MnTi2Ca2O8 (110) surface (space group C2/m), d_slab = 10.4 Å | PBEsol | nearest-neighbor distance averaged over all atoms: 1.917 Å | separation of the film's two opposite outermost atomic planes: 9.111 Å | closest atom–atom distance: 1.728 Å
antiferrodistortive TiSrO3 (100) surface, d_slab = 8.2 Å | PBEsol (remark: doubtful: the cells may differ in a second way, such as a distortion that only some of them made, so their differences needn't come from the stated change) | nearest-neighbor distance averaged over all atoms: 1.992 Å
fcc Cu (001) surface, d_slab = 8.9 Å | r²SCAN | nearest-neighbor distance averaged over all atoms: 2.493 Å | separation of the film's two opposite outermost atomic planes: 7.033 Å | closest atom–atom distance: 2.484 Å
beta-SbO2 (110) surface (space group C2/c), d_slab = 10.1 Å | PBEsol | nearest-neighbor distance averaged over all atoms: 1.981 Å | separation of the film's two opposite outermost atomic planes: 11.77 Å | closest atom–atom distance: 1.828 Å
B27 TiSi (010) surface, d_slab = 5.4 Å | PBEsol | nearest-neighbor distance averaged over all atoms: 2.432 Å | separation of the film's two opposite outermost atomic planes: 3.861 Å | closest atom–atom distance: 2.362 Å
AlScN2 (110) surface (space group P4/mmm), d_slab = 8.6 Å | PBEsol | nearest-neighbor distance averaged over all atoms: 2.067 Å | separation of the film's two opposite outermost atomic planes: 6.550 Å | closest atom–atom distance: 1.974 Å
ZrHf3O8 (space group Cmmm), (010) surface, 3.5 Å film | PBE | nearest-neighbor distance averaged over all atoms: 2.060 Å | separation of the film's two opposite outermost atomic planes: 2.579 Å | closest atom–atom distance: 2.048 Å
Ag3Pd (100) surface (space group I4/mmm), d_slab = 8.2 Å | PBE | nearest-neighbor distance averaged over all atoms: 2.827 Å | separation of the film's two opposite outermost atomic planes: 6.199 Å | closest atom–atom distance: 2.791 Å
HfNiSi2 (space group Pmn21), (100) surface, 3.9 Å film | PBE | nearest-neighbor distance averaged over all atoms: 2.411 Å | separation of the film's two opposite outermost atomic planes: 2.331 Å | closest atom–atom distance: 2.301 Å
Ga2AlSb3 (space group P3m1), (11-20) surface, 8.8 Å film | PBE | nearest-neighbor distance averaged over all atoms: 2.681 Å | separation of the film's two opposite outermost atomic planes: 7.221 Å | closest atom–atom distance: 2.667 Å
Ga2Ca (10-10) surface (space group P63/mmc), d_slab = 7.8 Å | PBE | nearest-neighbor distance averaged over all atoms: 2.874 Å | separation of the film's two opposite outermost atomic planes: 6.797 Å | closest atom–atom distance: 2.722 Å
MoWNb (010) surface (space group Fmm2), d_slab = 9.1 Å | PBE | nearest-neighbor distance averaged over all atoms: 2.724 Å | separation of the film's two opposite outermost atomic planes: 6.868 Å | closest atom–atom distance: 2.692 Å
Ga3In3Se4Te2 (space group Cm), freestanding sheet, layer number N = 1 | PBE+D3(BJ) | nearest-neighbor distance averaged over all atoms: 2.560 Å | thickness between the outermost atoms: 5.555 Å | unit-cell edge length a: 3.995 Å | b: 20.66 Å
Ag5Mg2 (001) surface (space group C2/m), d_slab = 19.8 Å | PBE | nearest-neighbor distance averaged over all atoms: 2.875 Å | separation of the film's two opposite outermost atomic planes: 18.43 Å | closest atom–atom distance: 2.821 Å
Al6Co (100) surface (space group I4/mmm), d_slab = 5.6 Å | PBEsol | nearest-neighbor distance averaged over all atoms: 2.572 Å | separation of the film's two opposite outermost atomic planes: 5.595 Å | closest atom–atom distance: 2.395 Å
GaInPSb (11-20) surface (space group R3m), d_slab = 4.2 Å | PBEsol | nearest-neighbor distance averaged over all atoms: 2.445 Å | separation of the film's two opposite outermost atomic planes: 3.204 Å | closest atom–atom distance: 2.294 Å
ZnMnS2, (110)-cut slab, approximately 7 Å thick, {100} in cubic notation, with magnesium replacing the outermost manganese | LDA | nearest-neighbor distance averaged over all atoms: 2.436 Å | thickness between the outermost atoms: 5.141 Å | first-neighbor distance from a substitutional site to the film's host atoms: 2.447 Å
L12 Al3Ce (111) surface, d_slab = 5.0 Å | r²SCAN | nearest-neighbor distance averaged over all atoms: 2.860 Å | separation of the film's two opposite outermost atomic planes: 3.089 Å | closest atom–atom distance: 2.783 Å
InCa (100) surface (space group I4/mmm), d_slab = 7.3 Å | PBEsol | nearest-neighbor distance averaged over all atoms: 3.143 Å | separation of the film's two opposite outermost atomic planes: 6.570 Å | closest atom–atom distance: 2.973 Å
Co2Ir (100) surface (space group Immm), d_slab = 3.9 Å | PBEsol (remark: doubtful) | nearest-neighbor distance averaged over all atoms: 2.357 Å | separation of the film's two opposite outermost atomic planes: 2.446 Å | closest atom–atom distance: 2.260 Å
BeZnSTe (space group Cm), (010) surface, 5.8 Å film | PBEsol | nearest-neighbor distance averaged over all atoms: 2.217 Å | separation of the film's two opposite outermost atomic planes: 4.538 Å | closest atom–atom distance: 2.027 Å
Bi2Sb2SeTe2S3, freestanding sheet | PBE | nearest-neighbor distance averaged over all atoms: 2.801 Å | thickness between the outermost atoms: 7.478 Å | unit-cell edge length a: 4.135 Å | b: 7.131 Å | mean Te–neighbor distance (3 nearest neighbors): 3.031 Å | mean S–neighbor distance (3 nearest neighbors): 2.803 Å
MgZn, (100) film, about 8 Å thick ({11-20} on the underlying hexagonal axes), with In for the outermost Mg | PBE | nearest-neighbor distance averaged over all atoms: 2.773 Å | thickness between the outermost atoms: 6.392 Å | first-neighbor distance from a substitutional site to the film's host atoms: 2.853 Å
TaC, (110)-cut slab, approximately 8 Å thick, with Ti on the outermost Ta sites | PBEsol | nearest-neighbor distance averaged over all atoms: 2.107 Å | thickness between the outermost atoms: 6.144 Å | first-neighbor distance from a substitutional site to the film's host atoms: 2.044 Å
W2GeSi3 (space group Imma), (001) surface, 8.0 Å film | PBE | nearest-neighbor distance averaged over all atoms: 2.556 Å | separation of the film's two opposite outermost atomic planes: 7.216 Å | closest atom–atom distance: 2.483 Å
rock-salt GdN (001) surface, d_slab = 4.9 Å | LDA | nearest-neighbor distance averaged over all atoms: 2.226 Å | separation of the film's two opposite outermost atomic planes: 2.358 Å | closest atom–atom distance: 2.226 Å
W2Se3Te (space group Pmc21), sheet, 2 layers | PBE+D3(BJ) | nearest-neighbor distance averaged over all atoms: 2.568 Å | thickness between the outermost atoms: 10.17 Å | average interlayer spacing: 6.584 Å
EuGe2-type CaSi2 (11-20) surface, d_slab = 9.7 Å | PBEsol | nearest-neighbor distance averaged over all atoms: 2.609 Å | separation of the film's two opposite outermost atomic planes: 8.181 Å | closest atom–atom distance: 2.351 Å
AlIn2As3 (11-20) surface (space group P3m1), d_slab = 8.4 Å | PBEsol | nearest-neighbor distance averaged over all atoms: 2.531 Å | separation of the film's two opposite outermost atomic planes: 7.091 Å | closest atom–atom distance: 2.437 Å
tetragonal SnO, freestanding sheet, 4-layer slab | PBE+D3(BJ) | nearest-neighbor distance averaged over all atoms: 2.237 Å | thickness between the outermost atoms: 16.68 Å | average interlayer spacing: 4.778 Å
NiCoSi2As2 (11-20) surface (space group R3m), d_slab = 6.1 Å | PBE | nearest-neighbor distance averaged over all atoms: 2.348 Å | separation of the film's two opposite outermost atomic planes: 4.184 Å | closest atom–atom distance: 2.286 Å
Zr4CN3 (space group R-3m), (11-20) surface, 6.5 Å film | PBE | nearest-neighbor distance averaged over all atoms: 2.169 Å | separation of the film's two opposite outermost atomic planes: 4.872 Å | closest atom–atom distance: 2.143 Å